First-principles data

[DFT-PBEsol] (100)-oriented C1 Ge2 Si3 surface (Imm2), 5.4 Å slab: surface energy σ = 1.23 J/m2
[PET-OMat-S (machine-learned potential)] wurtzite InAs (P63mc), (11-20) surface, 8.6 Å film: surface energy σ = 0.39 J/m2; vs experiment: InAs (F-43m): surface energy = 0.43 J/m² (single crystal, (110) face, indentation)
[rev-vdW-DF2] WO₂Cl₂ (tungsten dichloride dioxide) (Pmc2₁): a-axis length = 8.002 Å, b-axis length = 3.870 Å, c = 7.664 Å, crystal density = 4.012 g/cm³, average nearest-neighbour interatomic distance = 1.997 Å; vs experiment: WO2Cl2 (phase not stated): density = 4.67 g/cm³
[DFT-PBEsol] K4 Se1 Te1 (R-3m): shear modulus (VRH average) = 7.65 GPa, modulus of elasticity (Hill average) = 19.81 GPa, single-crystal elastic constant C11 = 25.67 GPa, single-crystal elastic constant C12 = 11.15 GPa, single-crystal elastic constant C13 = 11.33 GPa
[DFT-HSE06] SiC (silicon carbide) (R-3m), (11-20) slab, 4.6 Å slab: E_vac − E_F = 4.30 eV; vs experiment: SiC (phase not stated): work function = 3.5 eV (apparent (Richardson) work function, thermionic emission)
[PBE+D3] Cd1 S3 Zn2 (I-4m2), Cd-site Au, 1/5 substitution (remark: doubtful: the moment doesn't fit the electron count, so bands are partly filled on this k-mesh): net spin magnetisation per cell = 0.852 μ_B, maximum local spin moment = 0.213 μ_B
[DFT-r2SCAN] (100)-oriented Hf1 O4 W1 surface (Pmn2₁), 4.6 Å slab: E_vac − E_CBM = 2.51 eV
[DFT-PBEsol] Bi2O2S (I4/mmm), (100) surface, 3.8 Å film: E_vac − E_CBM = 3.39 eV